[v2-sregTM] MgLaYAl [F-43m], (110) surface, 7.9 Å film: work function = 3.59 eV
[HSE06] HfAs(001) surface [Cmcm], thickness t = 17.5 Å: work function = 3.22 eV
[r2SCAN+SOC] TaRhAl2 [P4/mmm], (110) surface, 4.1 Å film: work function = 4.34 eV
[LDA] Ni2ZrMg, (010)-oriented slab, ~10 Å thick, indexed on the ordered crystal's axes: work function = 3.93 eV
[SOGGA] SnAgY, (10-10)-oriented slab, ~8 Å thick: work function = 4.49 eV
[r2SCAN] Sc2YSb3(100) surface [I4/mmm], thickness t = 6.3 Å: work function = 4.17 eV
[LDA] Al2AgSrSi(100) surface [Imm2], thickness t = 8.4 Å: work function = 3.88 eV
[PBEsol] CrNbS5 [P21/m], atomically thin sheet, 2-layer slab: work function = 5.02 eV
[PBEsol] Cr2B, (010) film, about 7 Å thick, with Mo for the outermost Cr: work function = 3.76 eV
[vdW-DF] PbZr2C MAX phase(11-20) surface, thickness t = 5.1 Å: work function = 2.88 eV
[r2SCAN] GaNi2Zr2Sb(110) surface [I-42d], thickness t = 8.4 Å: work function = 3.89 eV
[PBEsol] Au2Pd2V(110) surface [I4/mmm], thickness t = 3.9 Å: work function = 5.04 eV
[r2SCAN+SOC] CaIn2Ir4Sn4 [I-42m], (001) surface, 14.5 Å film: work function = 4.80 eV
[r2SCAN] AlCoMn2(110) surface [P4mm], thickness t = 8.0 Å: work function = 4.48 eV
[PBEsol] NbNiO4(001) surface [C2/m], thickness t = 6.1 Å: work function = 6.29 eV
[v2-sregTM] W3Ti2, (0001)-oriented slab, ~9 Å slab cut parallel to {111} of the cubic parent structure, with Ge occupying the outermost Ti sites: work function = 5.04 eV
[TASK] Zr2Mo3Si4 [P21/c], (010) surface, 13.4 Å film: work function = 3.14 eV
[HISS] Ni4Pt4CoFe(110) surface [P4mm], thickness t = 5.6 Å (remark: doubtful: the cells may be in different spin or electronic states, so their differences needn't come from the stated change): work function = 4.78 eV
[HSE06] W2Cr, (101) film, about 12 Å thick ({310} on the underlying cubic axes), with Si for the outermost W: work function = 4.63 eV
[vdW-DF-cx] CrHfP(001) surface [Pnma], thickness t = 14.9 Å: work function = 3.67 eV
[PBEsol] Sc2PBi(11-20) surface [R-3m], thickness t = 7.6 Å: work function = 4.01 eV
[r2SCAN] Bi4PdRh(101) surface [P4/mmm], thickness t = 11.6 Å: work function = 4.21 eV
[optB88-vdW] Pt4Rh3Ru2(100) surface [C2/m], thickness t = 21.8 Å: work function = 4.98 eV
[LDA] SnGa2In(100) surface [P4/nmm], thickness t = 4.9 Å: work function = 4.53 eV